Calculated properties

| formula | space group | case | theory | volume [Å³ per atom] |
|---|---|---|---|---|
| Nb-Au compound NbAu5 | Cmmm | uniaxially strained by -2.4% along [001] | TM | 17.2 |
| Zn-Ni-Ga compound ZnNi2Ga | P4/mmm | - | PET-OMat-S (machine-learned potential) | 12.2 |